GGA-PBEsol run on Ru₃₀Al₄₅C₂₅ in the amorphous state, liquid-quenched (remark: some light atoms bonded to each other; not fully relaxed; a learned potential made the glass) finished: typical C–C nearest-neighbor distance = 1.89 Å, C-to-closest-Ru separation (typ.) = 2.01 Å, C-to-closest-Al separation (typ.) = 2.11 Å, typical Ru–Ru nearest-neighbor distance = 2.80 Å, Ru-to-closest-Al separation (typ.) = 2.47 Å, typical Al–Al nearest-neighbor distance = 2.70 Å